First-principles data

diffusion of nitrogen along a Σ7 (321)[-111] symmetrical tilt grain boundary in face-centered cubic rhodium by DFT-PBEsol (remark: the same calculation in r2SCAN missed its lab check) → activation energy including any defect formation (along [-111]) 0.73 eV, activation energy including any defect formation (along [1-45]) 0.85 eV, activation energy in the easiest direction minus the bulk's -0.66 eV, activation energy in the easiest direction minus the bulk's, plus the segregation energy -1.58 eV
intergranular diffusion of S along the Σ9 (221)[1-10] symmetric tilt boundary in fcc Cu by DFT-PBEsol (remark: the same calculation in r2SCAN missed its lab check) → activation energy including any defect formation (along [1-10]) 0.70 eV, activation energy including any defect formation (along [11-4]) 1.11 eV, activation energy in the easiest direction minus the bulk's -0.92 eV, activation energy in the easiest direction minus the bulk's, plus the segregation energy -1.61 eV
Al self-diffusion along the Σ3 (112)[1-10] symmetric tilt grain boundary in fcc Al by RPBE (remark: the same calculation in r2SCAN missed its lab check) → activation energy including any defect formation (along [1-10]) 0.83 eV, activation energy including any defect formation (along [11-1]) 0.95 eV, activation energy in the easiest direction minus the bulk's -0.41 eV
Te lattice diffusion in face-centred cubic Ag by RPBE (remark: the same calculation in r2SCAN missed its lab check) → activation energy including any defect formation 0.99 eV
gallium grain-boundary diffusion along the CSL Σ5 (310)[001] symmetric tilt boundary in face-centred cubic gold by DFT-PBEsol (remark: the same calculation in r2SCAN missed its lab check) → activation energy including any defect formation (along [001]) 0.70 eV, activation energy including any defect formation (along [1-30]) 0.82 eV, activation energy in the easiest direction minus the bulk's -0.28 eV, activation energy in the easiest direction minus the bulk's, plus the segregation energy -0.84 eV